Simulation summary

DFT (r2SCAN) predicts that Ca2Cu2Sn3 (Cmcm) has a reflectance (450 nm) of 51 %, a reflectance (550 nm) of 52 %, a reflectance (633 nm) of 49 % and a reflectance (650 nm) of 48 %.

r²SCAN+rVV10 predicts that rhombohedral BiLa3S6 (R-3) has a formation energy of -1.95 eV/atom.

r²SCAN+rVV10 gives orthorhombic HgCs2Br4 (Pnma) an electron density of states mass of 0.56 m_e, an effective density of conduction states at 300 K of 1e+19 per cm³, a distance to the next conduction band of 0.21 eV, a hole mass of 1.3 m_e, a hole density of states mass of 3.0 m_e and an effective density of valence states at 300 K of 1.3e+20 per cm³.

DFT (r2SCAN) predicts that tetragonal Ag2SiAs2 (I-42d) has a quadrupole coupling size (As) of 63.2 MHz and a highest NQR line (As) of 35.5 MHz.

DFT (r2SCAN) predicts that La2Ni4PdGa3 (P-4m2) has a net magnetic moment of 0.06 μB/atom.

DFT (r2SCAN) predicts that PdAgAl2 (P4/mmm) has an interband ε2 (3 eV) of 13 and an interband ε2 (5 eV) of 6.1.

DFT (r2SCAN) predicts that Cu6GaGe (Pmm2) has an elastic constant (C44) of 50.5 GPa, an elastic constant (C55) of 52.8 GPa and an elastic constant (C66) of 56.0 GPa.

DFT (r2SCAN) predicts that tetragonal CoMoZr2 (P4/mmm) has an elastic constant (C11) of 215 GPa, an elastic constant (C12) of 119 GPa, an elastic constant (C13) of 86.0 GPa, an elastic constant (C33) of 242 GPa, an elastic constant (C44) of 43.3 GPa and an elastic constant (C66) of 52.7 GPa.

DFT (r2SCAN) predicts that Zr2VRu5B2 (P4/mbm) has a mean Bader charge (Zr) of 1.70 e, a mean Bader charge (V) of 1.11 e, a mean Bader charge (Ru) of -0.75 e and a mean Bader charge (B) of -0.38 e.

DFT (r2SCAN) gives tetragonal Co4ScSb2 (P42/mnm) a mean Bader basin volume (Sc) of 11.7 Å³, a mean Bader basin volume (Co) of 12.7 Å³ and a mean Bader basin volume (Sb) of 23.5 Å³.

DFT (r2SCAN) gives tetragonal Sn2Au2La (P4/nmm) an electrons per atom (filled shells, La 5d) of 2.1, a band centre from the Fermi level (filled shells, La 5d) of -2.36 eV, an electrons per atom (filled shells, La 4f) of 0.2, a band centre from the Fermi level (filled shells, La 4f) of -1.58 eV, an electrons per atom (filled shells, Au 5d) of 9.6 and a band centre from the Fermi level (filled shells, Au 5d) of -5.22 eV.

r²SCAN+rVV10 predicts that monoclinic AsS2 (C2/m) has a mean electron effective mass of 0.50 m_e.

r²SCAN+rVV10 gives monoclinic TaRbS3 (P21/m) a cohesive energy with spin-orbit coupling of 4.90 eV/atom.

r²SCAN+U predicts that monoclinic V4YCa3O12 (Pm) has a net magnetic moment of 0.00 μB/atom.

DFT (r2SCAN) predicts that trigonal In7Mg12Ba2 (P-3) has a states at the Fermi level of 0.46 per eV per atom.

r²SCAN+rVV10 gives orthorhombic Tl2CsF3 (Pmc21) an electron mass (along c) of 0.25 m_e, an electron mass (along a) of 0.66 m_e and an electron mass (along b) of 7.4 m_e.